Simulation summary

PBEsol run on RuNiGeSi (space group P21), (001) surface, 9.3 Å film finished: work function φ = 4.5 eV
AM05 run on (100) La2Zn2In surface (space group P4/mbm, no. 127), 10.8 Å film finished: work function φ = 2.1 eV
HSE06 run on (001) LaPtGe2 surface (space group Cmcm, no. 63), 11.0 Å film finished: work function φ = 3.9 eV
r2SCAN run on (110) Co2Ni2GeSi3 surface (space group Fmm2, no. 42), 8.8 Å film (remark: doubtful) finished: work function φ = 4.8 eV
LDA run on (001) V11Co surface (space group Immm, no. 71), 6.1 Å film finished: work function φ = 5.2 eV
r2SCAN run on (010) Ti6WAl5 surface (space group Cmmm, no. 65), 6.2 Å film finished: work function φ = 4.4 eV
HSE12s run on (11-20) Co2Pd2Ni surface (space group R3m, no. 160), 7.8 Å film (remark: doubtful: the run may have ended in a false, metastable or unconverged electronic or spin state) finished: work function φ = 4.4 eV
LDA run on (100) Ti3SnC surface (space group P4/mbm, no. 127), 11.8 Å film finished: work function φ = 3.2 eV
r2SCAN run on Ti2WRh, (110) film, about 9 Å thick, with Cr for the outermost Ti (remark: doubtful) finished: work function φ = 4.5 eV
PBEsol run on (110) Ca2LaY surface (space group P4mm, no. 99), 5.3 Å film finished: work function φ = 2.9 eV
PBEsol run on Fe4Co3 (space group I4/mmm), (100) surface, 4.2 Å film finished: work function φ = 4.0 eV
vdW-DF2 run on (001) EuNiSi2 surface (space group Cmcm, no. 63), 4.0 Å film (remark: not the ground state) finished: work function φ = 4.0 eV
HSE06 run on Ni2AuCu8, (001) film, about 11 Å thick (on the ordered crystal's own axes), with Ag for the outermost Cu finished: work function φ = 4.1 eV
PBEsol run on LaZnAs2, film, in (100) orientation,, about 8 Å thick (on the ordered crystal's own axes), with Mg for the outermost Zn finished: work function φ = 3.7 eV
HSE06 run on (110) Ba2CuZn surface (space group Amm2, no. 38), 9.8 Å film finished: work function φ = 2.4 eV
r2SCAN run on YRh2PdGa4 (space group R-3m), (11-20) surface, 4.2 Å film finished: work function φ = 4.3 eV